Calculated properties

Q: What does DFT (r2SCAN) give for CaIrAs (Cmcm)?
A: The D(EF) is 0.29 per eV per atom.

Q: What does DFT (r2SCAN) give for La5Au3Al17 (I4mm)?
A: The D(EF) is 0.27 per eV per atom.

Task: estimate the DFT (r2SCAN) result for MgIn4 (P4/mmm).
Answer: D(EF) 0.38 per eV per atom

Task: estimate the DFT (r2SCAN) result for Ba3Sr3Ag4 (Amm2).
Answer: D(EF) 0.69 per eV per atom

Task: estimate the DFT (r2SCAN) result for Pd7Cu2 (P-31m).
Answer: D(EF) 1.26 per eV per atom

Q: What does r2SCAN+rVV10 give for black P (Cmce)?
A: The D(EF) is 0.004 per eV per atom.

Task: estimate the DFT (r2SCAN) result for CaPt4Sn2 (P42/mnm).
Answer: D(EF) 0.40 per eV per atom

Q: What does DFT (r2SCAN) give for Sc4Pt2Cu (R-3m)?
A: The D(EF) is 0.69 per eV per atom.

Task: estimate the DFT (r2SCAN) result for Y2Cu3Zn4Al (P-4m2).
Answer: D(EF) 0.50 per eV per atom

Task: estimate the DFT (r2SCAN) result for Y3Ag4Ga4 (Immm).
Answer: D(EF) 0.44 per eV per atom

Task: estimate the r2SCAN+rVV10 result for CaIrSn (P4/nmm).
Answer: D(EF) 0.46 per eV per atom

Q: What does DFT (r2SCAN) give for Ca2MoN3 (C2/c)?
A: The D(EF) is 0.24 per eV per atom.

Task: estimate the DFT (r2SCAN) result for TaRh3Zn2 (P4/mmm).
Answer: D(EF) 0.29 per eV per atom

Q: What does DFT (r2SCAN) give for Pt2RhAl (Fmmm)?
A: The D(EF) is 0.58 per eV per atom.

Q: What does DFT (r2SCAN) give for Y2PtAu (Pmc21)?
A: The D(EF) is 0.56 per eV per atom.

Task: estimate the DFT (r2SCAN) result for Pd4CuZn5 (P4/mmm).
Answer: D(EF) 0.23 per eV per atom

Task: estimate the DFT (r2SCAN) result for Zr6TiAs2 (P-62m).
Answer: D(EF) 0.52 per eV per atom

Task: estimate the DFT (r2SCAN) result for HfNb2Cr8Al (R3m).
Answer: D(EF) 0.60 per eV per atom

Task: estimate the DFT (r2SCAN) result for ZrMoP (P-62m).
Answer: D(EF) 0.38 per eV per atom

Q: What does DFT (r2SCAN) give for Ti2Nb8Mo (C2/m)?
A: The D(EF) is 1.23 per eV per atom.

Task: estimate the DFT (r2SCAN) result for FeCo5Pt12 (Cmmm).
Answer: D(EF) 0.53 per eV per atom

Q: What does DFT (r2SCAN) give for Pd8AuP2 (C2/m)?
A: The D(EF) is 0.44 per eV per atom.

Task: estimate the DFT (r2SCAN) result for Ti8Si (I4/mmm).
Answer: D(EF) 1.28 per eV per atom

Task: estimate the DFT (r2SCAN) result for LaNiAu (C2/m).
Answer: D(EF) 0.65 per eV per atom

Task: estimate the DFT (r2SCAN) result for Y6Au2C (P21/c).
Answer: D(EF) 1.13 per eV per atom

Task: estimate the DFT (r2SCAN) result for Zr2CuZn6 (P-3m1).
Answer: D(EF) 0.50 per eV per atom

Q: What does DFT (r2SCAN) give for Pt2ZrSi (Cmcm)?
A: The D(EF) is 0.37 per eV per atom.

Q: What does DFT (r2SCAN) give for Yb3InC (Pm-3m)?
A: The D(EF) is 2.33 per eV per atom.

Task: estimate the r2SCAN+rVV10 result for PrAgSb2 (P4/nmm).
Answer: D(EF) 0.20 per eV per atom

Task: estimate the DFT (r2SCAN) result for ScNiRhPd (Pmmm).
Answer: D(EF) 0.66 per eV per atom

Q: What does DFT (r2SCAN) give for ScMn2Pt9 (P4/mmm)?
A: The D(EF) is 0.76 per eV per atom.

Q: What does DFT (r2SCAN) give for Ta3Ru4Sn (Pmmm)?
A: The D(EF) is 0.76 per eV per atom.